Simulation summary

| compound | space group | system | method | ¹⁴N nuclear quadrupole coupling constant [MHz] | integrated spin magnetization in the atom's Voronoi volume [electrons] |
|---|---|---|---|---|---|
| wurtzite AlN | P63mc | Ga on Al's site next to interstitial N, charge +2, spin 1/2, about C1 symmetry, nucleus: N with 1 N at 1.18 Å and 2 Al at 1.95 to 2.00 Å, part of the defect, 1.18 Å from the atom with the most spin | r2SCAN on HSE06 geometries | 4.22 | 0.257 |